First-principles data

Within LAK ΔSCF on r2SCAN geometries, an O atom (of a hydroxyl; neighbours In at 2.20 Å (which has 6 O), In at 2.22 Å (6 O), In at 2.22 Å (6 O); H at 0.982 Å; 0.98 Å from the defect) at interstitial H (charge +1; as a hydroxyl; nearest metals Zn at 2.4 Å, Zn at 2.4 Å, In at 2.7 Å, In at 2.7 Å and In at 2.7 Å) in reduced-density amorphous InGaZnO₄ (ρ = 5.24 g cm⁻³) (remark: a learned potential made the glass; without the cell's charged background, about 0.2 eV higher per unit of positive charge) is found to have a ΔBE(O 1s) relative to the O mean in the defect-free film of 1.52 eV. Within DD-RSH-CAM, Tiᵢ in cubic In₂O₃ (remark: a lower state may be missing; less sure for a partly filled d or f shell; the host's gap may be too wide; this method missed its lab check) is found to have a transition level (4+/3+) above Ev of 2.72 eV and a transition level (4+/3+) below Ec of 0.96 eV. Within r2SCAN+rVV10//rev-vdW-DF2, Ru(CH3C(CH)CHC(CH2)CH3)(EtCp) adsorbed on Ru(10-15) (remark: the same calculation in rev-vdW-DF2 missed its lab check) is found to have a formation energy with Ru(s), CH₄(g) and H₂(g) as reference states of 10.28 eV. Within optB86b-vdW on r2SCAN geometries, Zn_N in tetragonal titanium aluminum nitride TiAlN₂ [I4₁/amd, #141] (atomically ordered alloy) (remark: not checked against measurements) is found to have a Zn impurity formation energy, referenced to bulk Zn and N₂ of 9.21 eV. A Ga atom (bonded to 4 O at 1.78 to 1.94 Å) in amorphous multicomponent oxide with In, Ga and Zn cations in a mole ratio of 1:2:1 (quenched sample no. 1, free of defects) was studied in HSE06 on r2SCAN geometries (remark: such values missed their lab check; a learned potential made the glass), where its ⁷¹Ga quadrupole coupling constant (C_Q) equals 23.4 MHz. Within r2SCAN, cubic Pt [Fm-3m, #225] (fully relaxed (110)[001] shear deformation) (remark: a lower, probably false magnetic state was set aside) is found to have a relative volume change at 1.4% shear strain of 0.0 % and a relative volume change at 3.5% shear strain of 0.1 %. Within ωB97M-V/SMD//B3LYP-D4, the aqueous cleavage of the Ge-Si bond of GeF3-SiH3 (a cluster model of SiGe) by water (3 further explicit waters, in pure water, associative path) (remark: this method missed its lab check; ωB97M-V's barriers for Ge and SiGe are far above those from measured etch rates) is found to have a largest free energy barrier at 25 °C measured from the reactants or any preceding minimum of 190.4 kJ mol⁻¹ and a log₁₀(k_TST/s⁻¹) per bond (pure H₂O, 25 °C) of -20.6. P in place of one Si atom 0.3 Å below the Si-terminated C49-TiSi2(021) surface (axes a < c < b) was studied in RPBE on rescaled rev-vdW-DF2 geometries (remark: the same calculation in rev-vdW-DF2 missed its lab check on pure metals; the real surface would probably be partly covered by its own adatoms), where its ΔE_sub (P from PH₃(g) − 3/2 H₂(g), Si to Si(s)) equals -0.77 eV and its impurity segregation energy, E(this site) − E(same site type 5.1 Å deep) equals -0.86 eV.